DFT results

Task: estimate the r2SCAN result for tetragonal V₂FeB₂ in P4/mbm.
Answer: cell volume per atom 9.4 Å³/atom